Simulation summary

crystal, symmetry, method, calculated band gap [eV], measured
monoclinic ordered K0.5Li0.5O, "P21/m, no. 11", HSE, 4.36, -
monoclinic Sr5V6O18, "Pc, no. 7", r²SCAN, 0.41, -
ZrNb2O6, P21/c, HSE, 1.35, -
monoclinic ZnFeOCl3, "P21, no. 4", r2SCAN+U+rVV10, 1.92, -
monoclinic K2NbSe3, "C2/m, no. 12", r2SCAN+rVV10, 0.00, -
NaMoSi2O6, C2/c, HSE, 3.81, -
cubic CaCu3Ge2V2O12, "Pn-3, no. 201", HSE, 2.49, -
ilmenite-type CuVO3, "R-3, no. 148", r²SCAN, 0.71, -
Tl2W2O7, P21/c, HSE, 2.94, -
monoclinic Y2MgSe4, "C2/m, no. 12", HSE, 2.42, -
hexagonal ZnO, "P6222, no. 180", HSE, 2.07, ZnO (P63mc): band gap = 3.2 eV (300 K)
tetragonal Cu4In2GaAlS8, "P-4, no. 81", r²SCAN, 0.98, -
Sr3Mn2Sb2Te2, R-3m, HSE, 1.09, -
orthorhombic Cu3SnO4, "Pnnm, no. 58", r2SCAN+rVV10, 0.72, -
orthorhombic PbBi2MgO8, "Imm2, no. 44", HSE, 0.54, -
monoclinic Cd4MnFe4Al6S20, "C2, no. 5", HSE, 2.07, -
rhombohedral CsHgTeO3, "R-3m, no. 166", HSE, 3.45, -
MnTiO4, Pmn21, r2SCAN+U, 1.48, -
rhombohedral Sr2Sb2Te3, "R-3m, no. 166", HSE06 with spin-orbit coupling, 0.48, -
tetragonal Pd8Te, "I4/mmm, no. 139", r²SCAN, 0.00, -
orthorhombic Cs2HgS2, "Cmmm, no. 65", HSE, 2.98, -
rhombohedral Sn3Sb2, "R-3m, no. 166", r2SCAN+rVV10, 0.00, "Sn3Sb2 (phase not stated): band gap = 0 eV (a metal, no gap)"
orthorhombic FeZrF7, "Cmc21, no. 36", r2SCAN+U+rVV10, 4.08, -
orthorhombic Cs4CuAu3Ge4S16, "Cmmm, no. 65", HSE, 1.92, -